clean (110) surface of InP, O atom (bonded to P and In of the surface) of reacted RuO4 (split into O3Ru (on In and P) and O (on In and P)), adsorption density 0.68 nm⁻²
functional: r²SCAN+rVV10
remark: other products may be lower
r(O_ads–P_surf): 1.52 Å
r(O_ads–In_surf): 2.12 Å
height relative to the topmost heavy atom of the surface before adsorption: 0.6 Å